Calculated properties

Task: estimate the ωB97M(2) with measured sublimation enthalpies and rev-vdW-DF2's formation energy of the solid result for the reaction 4 TiF4(g) + 6 SiH2I2(g) → TiSi2(s) + 3 TiI4(g) + 4 SiF4(g) + 6 H2(g) (remark: the same calculation in ωB97M-V missed its lab check).
Answer: reaction enthalpy at 298 K -7.58 eV

Q: What does ωB97M(2) with measured sublimation enthalpies give for solid tungsten formation via WCl5(g) + 5/2 SiH4(g) → W(s) + 5/2 SiCl2(g) + 5 H2(g) (remark: the same calculation in ωB97M-V missed its lab check)?
A: The reaction enthalpy at 298 K is 0.17 eV.

Task: estimate the CCSD(T) with measured sublimation enthalpies and rev-vdW-DF2's formation energy of the solid result for the reaction WCl6(g) + 7 SiHCl3(g) → WSi2(s) + 5 SiCl4(g) + 7 HCl(g).
Answer: reaction enthalpy at 298 K -0.64 eV

Q: What does ωB97M-V with measured sublimation enthalpies and rev-vdW-DF2's formation energy of the solid give for the reaction TiI4(g) + 2 SiHCl3(g) + 2 H2(g) → TiSi(s) + SiCl4(g) + 2 HCl(g) + 4 HI(g) (remark: this method missed its lab check)?
A: The reaction enthalpy at 298 K is 3.01 eV.

Q: What does ωB97M(2) with measured sublimation enthalpies and rev-vdW-DF2's formation energy of the solid give for the reaction Co(iPr-amd)2(g) + 2/3 Si3H8(g) → CoSi2(s) + 2 CH3CH(CH3)NCCH2(g) + 2 CH3CN(g) + C2H4(g) + 17/3 H2(g) (iPr-amd: N,N'-diisopropylacetamidinate) (remark: the same calculation in ωB97M-V missed its lab check)?
A: The reaction enthalpy at 298 K is 4.17 eV.

Q: What does ωB97M-V with measured sublimation enthalpies give for the reaction Cu(acac)2(g) + 1/2 (CH3)2NNH2(g) → Cu(s) + 4/3 Hacac(g) + 2/3 CH3CCH(g) + 2/3 CH2CO(g) + 1/2 CH2NH(g) + 1/2 HCN(g) + 2/3 H2O(g) (Hacac: acetylacetone (enol), acac: acetylacetonate) (remark: this method missed its lab check)?
A: The reaction enthalpy at 298 K is 1.94 eV.

Q: What does CCSD(T) with measured sublimation enthalpies give for the reaction Ru(CH2CHCHCH2)(PhEt)(g) + 8 N2O(g) → Ru(s) + PhEt(g) + 4 CO2(g) + 3 H2(g) + 8 N2(g) (PhEt: ethylbenzene)?
A: The reaction enthalpy at 298 K is -25.09 eV.

Task: estimate the ωB97M(2) with measured sublimation enthalpies result for the reaction Mo(CH2CHCH2)Cp(CO)2(g) + 23/3 O3(g) → Mo(s) + 10 CO2(g) + 5 H2O(g) (remark: the same calculation in ωB97M-V missed its lab check).
Answer: reaction enthalpy at 298 K -64.88 eV

Task: estimate the ωB97M-V with measured sublimation enthalpies result for the reaction Co(tmeda)Cl2(g) + 2/3 NH3(g) → Co(s) + CH3N(CH3)CHCHN(CH3)CH3(g) + H2(g) + 1/3 N2(g) + 2 HCl(g) (tmeda: tetramethylethylenediamine) (remark: this method missed its lab check).
Answer: reaction enthalpy at 298 K 2.76 eV

Task: estimate the ωB97M-V with measured sublimation enthalpies and rev-vdW-DF2's formation energy of the solid result for the reaction Mo((CH3)3CN)2(N(CH3)2)2(g) + 2 SiCl4(g) + 2 H2(g) → MoSi2(s) + 2 CH3C(CH2)CH3(g) + 2 CH3NCH2(g) + N2(g) + 8 HCl(g) (remark: this method missed its lab check).
Answer: reaction enthalpy at 298 K 6.36 eV

Q: What does ωB97M(2) with measured sublimation enthalpies and rev-vdW-DF2's formation energy of the solid give for the reaction 5 MoO2Br2(g) + 8 SiHCl3(g) + 18 H2(g) → Mo5Si3(s) + 5 SiBr2(g) + 24 HCl(g) + 10 H2O(g) (remark: the same calculation in ωB97M-V missed its lab check)?
A: The reaction enthalpy at 298 K is 15.22 eV.

Q: What does ωB97M(2) with measured sublimation enthalpies give for the reaction Pt(acac)2(g) + 3/4 CH3CH2OH(g) → Pt(s) + 7/4 Hacac(g) + 3/4 CH3CHO(g) + 3/8 C2H4(g) + 1/2 CO(g) (Hacac: acetylacetone (enol), acac: acetylacetonate) (remark: the same calculation in ωB97M-V missed its lab check)?
A: The reaction enthalpy at 298 K is -0.36 eV.

Q: What does ωB97M(2) with measured sublimation enthalpies give for the reaction NiCl2(g) + SiH(CH3)3(g) → Ni(s) + SiCl(CH3)3(g) + HCl(g) (remark: the same calculation in ωB97M-V missed its lab check)?
A: The reaction enthalpy at 298 K is -2.08 eV.

Task: estimate the ωB97M-V with measured sublimation enthalpies result for the reaction Rh(hfac)(CO)2(g) + 10/3 O3(g) + 5/2 H2(g) → Rh(s) + 7 CO2(g) + 6 HF(g) (hfac: hexafluoroacetylacetonate) (remark: this method missed its lab check).
Answer: reaction enthalpy at 298 K -31.93 eV